First-principles data

SOGGA gives orthorhombic IrRuRh₄Ni₂Al₈ (Imm2) a cell volume per atom of 13 A^3/atom.